DFT results

Formula & System & Method & Result \\
\hline
clean GaSb(110) surface & reaction GaCl3(g) → GaCl2* + Cl* (dissociative adsorption; GaCl2 goes to the Sb atom and Cl to the Ga atom) at two bonded surface atoms (bare Ga and bare Sb), A = 1.58 nm² per surface cell & r2SCAN+rVV10 & Bader charge of the reacting Sb atom at the transition state -0.34 e; Bader charge of the reacting Cl atom at the transition state -0.64 e \\
clean GaAs(110) surface & reaction PH3(g) → PH2* + H* (dissociative adsorption; PH2 goes to the Ga atom and H to the Sb atom) at two bonded surface atoms (bare Ga and bare Sb), A = 1.35 nm² per surface cell & r2SCAN+rVV10 & Bader charge of the reacting Sb atom at the transition state -0.18 e; Bader charge of the reacting Ga atom at the transition state 0.73 e; Bader charge of the reacting P atom at the transition state 0.84 e; Bader charge of the reacting H atom at the transition state -0.20 e \\
otherwise uncovered (110) surface of AlSb & reaction Cl* + H* → HCl(g) (recombinative desorption) at two bonded surface atoms (Al-Cl and Sb-H), A = 1.61 nm² per surface cell & r2SCAN+rVV10 & Bader charge of the reacting Sb atom at the transition state -1.39 e; Bader charge of the reacting Al atom at the transition state 1.84 e; Bader charge of the reacting H atom at the transition state 0.14 e; Bader charge of the reacting Cl atom at the transition state -0.58 e \\
clean InSb(110) surface & reaction Zn(CH3)2(g) → ZnCH3* + CH3* (dissociative adsorption; ZnCH3 goes to the Sb atom and CH3 to the In atom) at two bonded surface atoms (bare In and bare Sb), A = 1.80 nm² per surface cell & r2SCAN+rVV10 & Bader charge of the reacting Sb atom at the transition state -0.63 e; Bader charge of the reacting In atom at the transition state 0.62 e; Bader charge of the reacting Zn atom at the transition state 0.72 e; Bader charge of the reacting C atom at the transition state -0.46 e \\